TiNi₁₄Ga in P4/mmm, no. 123 by DFT-r2SCAN → formation energy from the elements -0.15 eV per atom
Ni₄GaGe₃ in Pmc2₁, no. 26 by DFT-r2SCAN → formation energy from the elements -0.28 eV per atom